compound; symmetry; system; theory; result
monoclinic B4LuY3; Cm, #8; -0.8% biaxial strain in the (001) plane; r2SCAN; lowest zone-center optical phonon frequency (negative if imaginary) 111.3 1/cm
trigonal Ga2Ni2Sn; P-3m1, #164; -4.5% biaxial strain in the (0001) plane; HSE03; lowest zone-center optical phonon frequency (negative if imaginary) 132.4 1/cm
orthorhombic CoMgZr; Cmcm, #63; at 6 GPa; PBEsol; lowest zone-center optical phonon frequency (negative if imaginary) 100.1 1/cm
trigonal HfLu2N3; P-3m1, #164; on the lattice of Y2HfN3; r2SCAN; lowest zone-center optical phonon frequency (negative if imaginary) 84.92 1/cm
tetragonal BrHSTl2; P4mm, #99; -; PET-OMat-S (machine-learned potential); lowest zone-center optical phonon frequency (negative if imaginary) -119.8 1/cm
Mg3HgTe4; P-43m; +1.5% uniaxial strain along [001]; HSE06; lowest zone-center optical phonon frequency (negative if imaginary) 35.82 1/cm
tetragonal Ag2Ga2Sr; I4/mmm, #139; -; HSE06; lowest zone-center optical phonon frequency (negative if imaginary) 30.68 1/cm
monoclinic Pb6SSe5; C2/m, #12; +1% biaxial strain in the (100) plane, other dimensions held; r2SCAN; lowest zone-center optical phonon frequency (negative if imaginary) -30.25 1/cm
cubic AlAsO6Sr2; Fm-3m, #225; -; r2SCAN+D3(BJ)-ATM; "lowest zone-center optical phonon frequency (negative if imaginary) 133.1 1/cm; average electronic part of the relative permittivity 3.791; orientationally averaged refractive index in the long-wavelength limit 1.947; birefringence n_∥ − n_⊥ relative to the optic axis 0.000"
monoclinic Li2Se3Si; Cc, #9; -; SevenNet-l3i5 (machine-learned potential); lowest zone-center optical phonon frequency (negative if imaginary) 55.78 1/cm
monoclinic Be3SeTe3Zn; Pm, #6; -; PBEsol; lowest zone-center optical phonon frequency (negative if imaginary) 53.41 1/cm
tetragonal Mg3Rh4Ti; P4/mmm, #123; -; PBEsol; lowest zone-center optical phonon frequency (negative if imaginary) 121.2 1/cm